Simulation summary

- amorphous HfO2 between TiN(001) electrodes with 5.2 more O per nm², added Al atom (bonded to 5 O at 1.76 to 1.92 Å; 3.1 Å into the amorphous HfO2 from the electrode's outer plane) at Al on Hf's site (3.1 Å into the amorphous HfO2 from the electrode's outer plane) in a stack: LAK ΔSCF on r²SCAN geometries (remark: atoms' shifts narrowly missed their lab check; one small model of the interface; the stack has a lower, rebuilt form; includes a wider rearrangement of the stack; the oxide's binding energies are probably too high) core-level Al 2p binding energy (from the Fermi level, calibrated to one measured line) 73.98 eV